Calculated properties

crystal  space group  case  theory  result
CuPt2Zr  I4/mmm  on the lattice of TiPt2Cu  DFT (PBEsol)  computed electronic band gap 0.0 eV
AlInO3  R3m  +1% uniaxial strain along [11-20]  DD-PBE0  computed minimum vertical band gap 4.809 eV